| Compound | Case | Theory | Remark | Total electron-impact ionization cross section at 200 eV [Å²] | Total electron-impact ionization cross section at 500 eV [Å²] | Total electron-impact ionization cross section at 1000 eV [Å²] |
|---|---|---|---|---|---|---|
| gaseous AsF3 | name: arsenic trifluoride | binary-encounter-Bethe (BEB) theory on Hartree-Fock orbitals with an ωB97M-V threshold | not checked against measurements | 5.00 | 3.30 | 2.10 |
| gaseous [InF3]2 | name: indium trifluoride dimer | binary-encounter-Bethe (BEB) theory on Hartree-Fock orbitals with an ωB97M-V threshold | not checked against measurements; its ionization threshold is unsure | 11.4 | 7.92 | 5.15 |